DFT results

formula & system & theory & remark & result \\
\hline
gaseous TeF3 & name: tellurium trifluoride & PBE0-D3(BJ)//ωB97X-D3(BJ) & not checked against measurements & vertical IP 10.65 eV; adiabatic ionization energy (AIE) 8.54 eV; vertical electron affinity (VEA) 2.61 eV; vertical detachment energy (VDE) of the anion 3.14 eV \\
gaseous BeCl & name: beryllium monochloride & ωB97M-V//ωB97X-D3(BJ) & not checked against measurements & vertical IP 8.59 eV; adiabatic ionization energy (AIE) 8.50 eV; vertical electron affinity (VEA) 1.14 eV; adiabatic electron affinity EA_ad 1.24 eV; vertical detachment energy (VDE) of the anion 1.37 eV \\
gaseous NiO & name: nickel monoxide & B2GP-PLYP-D3(BJ)//ωB97X-D3(BJ) & not checked against measurements; the double hybrid and the other functionals disagree; spin-contaminated & vertical IP 8.37 eV \\
gaseous Nb(NtBu) & name: (tert-butylimido)niobium & ωB97M-V//ωB97X-D3(BJ) & not checked against measurements & vertical IP 6.27 eV; adiabatic ionization energy (AIE) 6.26 eV; vertical electron affinity (VEA) 0.88 eV; adiabatic electron affinity EA_ad 0.93 eV; vertical detachment energy (VDE) of the anion 0.93 eV \\
gaseous LaF3 & name: lanthanum trifluoride & B2GP-PLYP-D3(BJ)//ωB97X-D3(BJ) & an electronic state is unsure & vertical IP 13.28 eV \\
gaseous Pt(CO)2(OH2) & name: aquadicarbonylplatinum & r2SCAN-D4//ωB97X-D3(BJ) & not checked against measurements & vertical IP 8.91 eV; vertical electron affinity (VEA) 0.56 eV; adiabatic electron affinity (AEA) with the anion as a loose complex of fragments 1.40 eV; VDE (fragmented anion, loosely held together) 1.60 eV \\
gaseous Ti(NMe2)2 & name: bis(dimethylamido)titanium & ωB97M-V//ωB97X-D3(BJ) & not checked against measurements & vertical IP 5.80 eV; adiabatic ionization energy (AIE) 5.70 eV; adiabatic electron affinity EA_ad 0.40 eV; vertical detachment energy (VDE) of the anion 0.39 eV \\
gaseous SnMe2Br2 & name: dibromodimethyltin & B2GP-PLYP-D3(BJ)//ωB97X-D3(BJ) & not checked against measurements & vertical IP 9.85 eV; adiabatic ionization energy (AIE) 9.37 eV; adiabatic electron affinity EA_ad 1.28 eV; vertical detachment energy (VDE) of the anion 2.76 eV \\
gaseous BMe2(NEt2) & name: (diethylamino)dimethylborane & ωB97M-V//ωB97X-D3(BJ) & - & vertical IP 8.72 eV \\
gaseous HfF4(SMe2) & name: (dimethyl sulfide)tetrafluorohafnium & r2SCAN-D4//ωB97X-D3(BJ) & not checked against measurements & vertical IP 9.95 eV; first adiabatic ionization energy (cation fragmented but still loosely held together) 8.89 eV; adiabatic electron affinity (AEA) with the anion as a loose complex of fragments 0.82 eV; VDE (fragmented anion, loosely held together) 4.31 eV \\
gaseous InMe(SiMe3) & name: methyl(trimethylsilyl)indium & ωB97M-V//ωB97X-D3(BJ) & not checked against measurements & vertical IP 6.23 eV; adiabatic ionization energy (AIE) 5.35 eV; vertical electron affinity (VEA) 0.72 eV; adiabatic electron affinity EA_ad 1.31 eV; vertical detachment energy (VDE) of the anion 1.67 eV \\
gaseous C2F3Br & name: bromotrifluoroethylene & CCSD(T)//ωB97X-D3(BJ) & - & vertical IP 10.04 eV; adiabatic ionization energy (AIE) 9.64 eV \\
gaseous Nb(OEt)5 & name: pentaethoxoniobium & ωB97M-V//ωB97X-D3(BJ) & not checked against measurements & vertical IP 9.47 eV; adiabatic ionization energy (AIE) 7.97 eV; adiabatic electron affinity EA_ad 0.73 eV; vertical detachment energy (VDE) of the anion 1.41 eV \\
gaseous TiFCl2 & name: dichlorofluorotitanium & PBE0-D3(BJ)//ωB97X-D3(BJ) & - & vertical IP 9.41 eV \\
gaseous MoMe(CO)2 & name: dicarbonyl(methyl)molybdenum & CCSD(T)//ωB97X-D3(BJ) & not checked against measurements & vertical IP 7.54 eV; adiabatic ionization energy (AIE) 7.25 eV; vertical electron affinity (VEA) 1.42 eV \\
gaseous GeF3I & name: trifluoroiodogermane & ωB97M-V//ωB97X-D3(BJ) & - & vertical IP 11.00 eV \\